HSE gives Br incorporated on the S sublattice (site 1 of 2) in a sheet of SnTiZrS₆ (1 of 24 replaced) an electron affinity χ of 5.64 eV.

HSE gives the (11-20) surface of HCoO2 [R-3m] (11.4 Å film) an electron affinity χ of 3.96 eV.

HSE gives monoclinic B₃PAsSb(010) [Cm] (film 6.8 angstroms in thickness) an electron affinity χ of 4.52 eV.

TPSS predicts that the (11-20) surface of CdHgO2 [R-3m] (3.5 Å film) has an electron affinity χ of 4.12 eV.

GGA-PBEsol predicts that the (001) surface of SnZnO2 [P-1] (4.4 Å film) has an electron affinity χ of 3.16 eV.

HLE17 gives rhombohedral CsHSe(112̄0) [R3m] (film 11.2 angstroms in thickness) an electron affinity χ of 1.63 eV.

HISS predicts that orthorhombic Mg₂GeSiN₄(010) [Pmn2₁] (film 11.4 angstroms in thickness) has an electron affinity χ of 1.73 eV.

HSE predicts that trigonal FeSrO₆I(112̄0) [P312] (film 10.4 angstroms in thickness) (remark: not the ground state) has an electron affinity χ of 4.90 eV.

HSE gives monoclinic BiCuSrSe₃(010) [P2₁/m] (film 6.1 angstroms in thickness) an electron affinity χ of 3.51 eV.

HISS predicts that rhombohedral Cd₃Mg₂Se₃Te₂(112̄0) [R3m] (film 4.4 angstroms in thickness) has an electron affinity χ of 3.19 eV.

HSE12 gives the (001) surface of gamma-CsPbI3 [Pnma] (8.8 Å film) an electron affinity χ of 2.75 eV.

HISS predicts that tetragonal NbRuO₄(100) [P4̄2₁m] (film 9.6 angstroms in thickness) (remark: doubtful) has an electron affinity χ of 6.29 eV.

DFT-LDA predicts that monoclinic Zn₄HgS₂Te₃(010) [Cm] (film 6.2 angstroms in thickness) has an electron affinity χ of 3.66 eV.

GAM gives a (010)-oriented film of ZnCdMgTe₃ (approximately 9 Å thick, indexed in the ordered unit cell, with Se on the outermost Te sites) an electron affinity χ of 3.83 eV.

GGA-PBEsol predicts that orthorhombic Al₂GaAs₂Sb(010) [Imm2] (film 18.5 angstroms in thickness) has an electron affinity χ of 4.21 eV.

mTASK gives the (100) surface of MgCd4O5 [I-4] (3.9 Å film) an electron affinity χ of 3.51 eV.

GGA-PBEsol gives hexagonal BiSF(112̄0) [P6₃mc] (film 4.0 angstroms in thickness) an electron affinity χ of 3.60 eV.

r2SCAN+rVV10 predicts that the (010) surface of Hg3STe2 [Imm2] (20.1 Å film) has an electron affinity χ of 4.98 eV.

HSE predicts that S incorporated on the Se sublattice in a sheet of TeSe₂ (1 of 24 replaced) has an electron affinity χ of 3.55 eV.

GGA-PBEsol predicts that a two-dimensional crystal of BiSbTe₂Se has an electron affinity χ of 4.65 eV.

vdW-DF-cx gives a sheet of Mg2MnCl6 an electron affinity χ of 4.57 eV.

r²SCAN gives the (0001) surface of Li3As [P63/mmc] (15.6 Å film) an electron affinity χ of 1.72 eV.

r²SCAN gives a (112̄0)-oriented film of InCdTlBr₆ (thickness ≈ 10 Å) an electron affinity χ of 4.00 eV.

HSE predicts that monoclinic IrSiTe(100) [P2₁/c] (film 5.8 angstroms in thickness) has an electron affinity χ of 5.09 eV.

GGA-PBEsol predicts that a (001) slab of tetragonal BeP₂ (beryllium diphosphide) [P4₁2₁2] (film 8.5 angstroms in thickness) has an electron affinity χ of 4.30 eV.

GGA-PBEsol predicts that monoclinic CuPbF₄(010) [C2/m] (film 11.5 angstroms in thickness) (remark: doubtful: the cells may differ in a second way, such as a distortion that only some of them made, so their differences needn't come from the stated change) has an electron affinity χ of 6.50 eV.

GGA-PBEsol gives the (100) surface of BaCuCoF6 [C2] (8.4 Å film) an electron affinity χ of 5.60 eV.

r2SCAN+D3(BJ) gives a (100) slab of tetragonal CsSrCl₃ (cesium strontium chloride) [P4/mbm] (film 7.8 angstroms in thickness) an electron affinity χ of 1.44 eV.

vdW-DF2 predicts that orthorhombic CdPb₄S₅(100) [Immm] (film 8.2 angstroms in thickness) (remark: doubtful: the cells may differ in a second way, such as a distortion that only some of them made, so their differences needn't come from the stated change) has an electron affinity χ of 3.85 eV.

rVV10 predicts that a two-dimensional crystal of trigonal CoCl₃ (cobalt(III) chloride) [P3̄1m] (layer count 2) has an electron affinity χ of 5.67 eV.

HSE06+D3 gives a two-dimensional crystal of monoclinic B₂S₂O₉ [C2] (1L nanosheet) an electron affinity χ of 1.53 eV.

HISS predicts that a (101̄0) slab of hexagonal RbNiBr₃ (rubidium nickel tribromide) [P6₃/mmc] (film 18.8 angstroms in thickness) (remark: not the ground state) has an electron affinity χ of 2.59 eV.